{"compound": "SiF(a) + H(a) → HF(a) + Si(a) on Ir(100)", "method": "rev-vdW-DF2", "remark": "this method missed its lab check", "activation barrier from the separately adsorbed reactants [eV]": 2.26}
{"compound": "BeTe", "space_group": "F-43m", "system": "(111) surface, 19.6 Å slab, with a stepped cut in a cell of 8.01 × 8.01 Å at 60°, on one of the slab's two faces, for the Be atom 2.08 Å below the outermost atom", "method": "r²SCAN", "remark": "may depend on the slab's thickness", "Bader charge [e]": 1.49, "shortest Be-Be distance [Å]": 2.081}
{"compound": "non-crystalline In–Ga–Zn oxide with [In]:[Ga]:[Zn] = 1:3:2", "system": "In atom (neighbours O at 2.09, 2.09, 2.15, 2.20 and 2.24 Å; nearest metal In at 3.26 Å; 4.94 Å from the defect) at an O vacancy holding one H (charge 0; as H on metal; the missing O was bonded to 1 In and 2 Ga; nearest metals Ga at 1.8 Å, Ga at 2.0 Å, In at 2.4 Å, Zn at 3.3 Å and In at 3.6 Å)", "method": "LAK on r²SCAN geometries", "remark": "a learned potential made the glass; this form is never the stable one in HSE06", "net s spin on the atom (in its PAW sphere) [electrons]": 0.004, "net p spin on the atom (in its PAW sphere) [electrons]": 0.000, "net d spin on the atom (in its PAW sphere) [electrons]": 0.001}
{"compound": "clean surface of Al₂O₃ in the amorphous phase", "system": "surface O atom (bonded to 2 Al, and to W of the adsorbate; 0.1 Å above the adsorbate-free surface's top heavy atom) beside intact adsorbed WF6, surface concentration Γ = 0.90 nm⁻²", "method": "HSE06 ΔSCF on r²SCAN+rVV10 geometries", "remark": "its lab check passed, but had no case like this; one small patch, and a learned potential made the glass; partly dissociated, with a bond stretched by over 18%; at best metastable, as a reacted form is lower", "core-level O 1s binding energy (from the vacuum level of the adsorbate-free surface, calibrated to one measured line) [eV]": 538.07, "core-level O 1s binding-energy shift (relative to the substrate's own line) [eV]": 1.25}
{"compound": "Si self-diffusion along the Σ5 (001) twist grain boundary in diamond-cubic Si", "system": "net charge 0 e", "method": "HSE06", "remark": "not checked against measurements", "activation energy including any defect formation (along [310]) [eV]": 3.55, "activation energy including any defect formation (along [-130]) [eV]": 3.66}
{"compound": "Ta diffusion along the coincidence interface of Ir(111) with Ti-terminated TiN(111)", "system": "matched at 16:13 surface cells, rotated by 13.9°, TiN strained by 0.8% and 0.8%", "method": "RPBE", "remark": "the same calculation in r2SCAN missed its lab check; an idealized interface; metastable, as the host can rebuild around the defect", "activation energy including any defect formation (along [-101]) [eV]": 3.60, "activation energy including any defect formation (along [1-21]) [eV]": 3.60, "activation energy in the easiest direction minus the bulk's [eV]": -0.52, "activation energy in the easiest direction minus the bulk's, plus the segregation energy [eV]": -0.35}
{"compound": "α-cristobalite SiO2(101) with 4.9 single silanols per nm²", "system": "band of the bend of OH bonded to Si (mixed with the Si-O stretch of OH bonded to Si; motion of the slab's own bonds; the 3rd highest in wavenumber of 3 such; one mode per cell) at the reacting site before the step O-Ru(C5H5)(CO)2* + H2O → O-Ru(OH)(CO)2* + CpH (earlier: RuCpEt(CO)2 binds at O-H and loses Et as C2H6), 1.6 nm² cell", "method": "PBEsol", "remark": "not checked against measurements", "infrared intensity (per cell, field normal to the surface) [km/mol]": 30}
{"compound": "β-Si₃N₄(0001) terminated with 6.0 NH₂ and 6.0 NH groups per nm²", "system": "reaction B-N-H* + BCl3 → B-N-BCl2* + HCl (next cycle's ligand exchange; following N-H* + BCl3 → N-BCl2* + HCl and then N-BCl2* + NH3 → N-BCl(NH2)* + HCl and then N-BCl(NH2)* + NH3 → N-B(NH2)2* + HCl; the grafted B is bonded to one NH of the surface), in-plane supercell area of 1.50 nm²", "method": "r²SCAN+rVV10", "remark": "not checked against measurements", "adsorption energy before reaction (negative if bound) [eV]": -1.58, "reaction energy (from the separated reactants to the separated products) [eV]": -0.68, "reaction energy (from the separated reactants to the adsorbed products, before desorption) [eV]": -1.53, "desorption energy of the gaseous product [eV]": 0.85}